Compound	Symmetry	Functional	Density of states within about 0.4 eV of the Fermi level [states/eV per atom]
Pt12WMg3	P4/mmm, #123	PBEsol	0.685